First-principles data

tetragonal BaDy2PdO5(100) slab in No. 127, terminated by Dy over 2 O
functional: r2SCAN
remark: 4f levels left out
onset of empty surface states below the bulk CB edge: 0.36 eV
mean in-plane tensile surface stress: 0.1 N/m

wilhelmkleinite (ZnFe2(AsO4)2(OH)2), (001) facet, terminated by O over a half layer of Fe2O2 and AsO
functional: r2SCAN+U
onset of empty surface states below the bulk CB edge: 0.42 eV
mean in-plane tensile surface stress: 1.7 N/m

orthorhombic ZnBeSe2(100) slab in No. 33, terminated by ZnBeSe2 over ZnBeSe2
functional: r2SCAN
onset of empty surface states below the bulk CB edge: 0.12 eV
mean in-plane tensile surface stress: 0.3 N/m

BaSrNF in R3m, (11-20) surface, ending in BaSrNF over BaSrNF
functional: r2SCAN
onset of empty surface states below the bulk CB edge: 1.28 eV
mean in-plane tensile surface stress: -0.5 N/m

trigonal Sr3Te2S(10-10) slab in No. 164, terminated by Sr (out of SrTe) over Te (out of SrTe) and SrS
functional: r2SCAN+rVV10
onset of empty surface states below the bulk CB edge: 0.51 eV
mean in-plane tensile surface stress: -0.6 N/m

hexagonal HoHSe(11-22) slab in No. 187, terminated by a half layer of HoHSe over HoHSe
functional: r2SCAN
remark: 4f levels left out
onset of empty surface states below the bulk CB edge: 0.10 eV
mean in-plane tensile surface stress: 0.6 N/m

Sr2Sn in Pnma, (001) surface, ending in Sr over Sn
functional: r2SCAN
onset of empty surface states below the bulk CB edge: 0.19 eV
mean in-plane tensile surface stress: -0.2 N/m

tetragonal ordered Ga0.75Al0.25P(102) slab in No. 121, terminated by Ga3AlP4 over Ga3AlP4
functional: r2SCAN
onset of empty surface states below the bulk CB edge: 0.50 eV
mean in-plane tensile surface stress: 0.6 N/m